compound	symmetry	case	measured	method	remark	result
Sc6N5F	C2/m, No. 12	-	-	r2SCAN, for its lowest face	-	surface energy 1.41 J m-2; work function 1.67 eV
(112) SnIr2Ti2Te surface	P-4m2, No. 115	-	-	r²SCAN	on (112), C next to Sn and Ti, H to Ir and Ti	energy of dissociatively adsorbed CH4 with adjacent fragments, using the r²SCAN functional -0.83 eV
sodium niobate	Fddd, No. 70	-	NaNbO3 (rhombic, Pbcm): formation enthalpy = -1325 kJ/mol (298 K)	HSE06	-	ΔHf -2.5 eV/atom
HfAlLaCaO6	P21, No. 4	-	-	an estimate of Ce³⁺'s light (r2SCAN+U ΔSCF and a learned potential's force constants)	-	estimated Ce³⁺ Stokes shift 0.36 eV; estimated spectral width of each of the two luminescence bands of trivalent cerium at 300 K 243 meV
Cd2Si2As3P	C2, No. 5	-	-	B3LYP	-	calculated band-gap energy 1.6 eV
Zn12As7Te2	C2/m, No. 12	-	-	PBEsol	-	volumetric mass density 5.77 g/cm³; DOS at EF 0.16 per eV per atom
Li3SbO6H6Cl2	P321, No. 150	-	-	r2SCAN+rVV10	-	net spin moment 0.0 Bohr magnetons per atom
FeSi5(P2O7)6	P-1	-	-	r²SCAN	-	ΔHf -2.4 eV/atom
Ti3MnGeO10	C2/m, No. 12	-	-	r2SCAN+U	-	ΔHf -2.7 eV/atom
RhRuFe6	Pmma, No. 51	-	-	r²SCAN	-	ΔHf 0.0 eV/atom
(100) SnAlCuLiRbS5 surface	P2221, No. 17	-	-	r²SCAN	-	surface formation energy 0.4 J m-2
(112) Al2Ga2CdSiSb6 surface	I-42d, No. 122	-	-	r2SCAN+rVV10	may be polar	surface formation energy 0.8 J m-2
Ag2BaGeSeS3	Cm, No. 8	-	-	r²SCAN	-	ΔHf -0.9 eV/atom
sodium nitrate	P4332, No. 212	-	NaNO3 (R-3c): formation enthalpy = -467.85 kJ/mol (298 K)	r2SCAN+rVV10	-	ΔHf -1.0 eV/atom
thallium antimony sulfide	R-3, No. 148	-	-	r²SCAN	-	shear modulus μ 9 GPa; elastic modulus 24 GPa
Pb2Hf3C2	P-6m2, No. 187	-	-	r²SCAN	-	shear modulus μ 51 GPa; elastic modulus 132 GPa
Ta7HfYb2NaC9	R3m, No. 160	spin-paired calculation	-	r²SCAN	-	ΔHf -0.6 eV/atom
Ti7S13	P321	-	-	r2SCAN+rVV10	the magnetic order is undecided	net spin moment 0.1 Bohr magnetons per atom
KBaMnUO6	P4/nmm	-	-	r²SCAN	-	net spin moment 0.0 Bohr magnetons per atom
Sb7Te	R3m, No. 160	-	-	r2SCAN+D4	-	ΔHf 0.0 eV/atom
palladium sulfate	C2/c, No. 15	-	-	r²SCAN	-	volumetric mass density 3.95 g/cm³; E_compound − E_competing phases 9 meV/atom; crystal binding energy relative to isolated atoms 4.13 eV/atom
calcium metasilicate	Cmcm, No. 63	-	CaSiO3 (amorphous): formation enthalpy = -382.65 kcal/mol	r²SCAN	-	ΔHf -3.3 eV/atom
thallium chloride	Cmcm, No. 63	-	-	the study of doping limits (r2SCAN+rVV10, against HSE06's band edges)	-	p-type Fermi level limit above Ev -0.14 eV; n-type doping limit (E_CBM − EF) 0.36 eV
Hf2KS4	Pnma, No. 62	-	-	r²SCAN	-	volumetric mass density 5.75 g/cm³; E_compound − E_competing phases 70 meV/atom; crystal binding energy relative to isolated atoms 5.39 eV/atom; DOS at EF 0.44 per eV per atom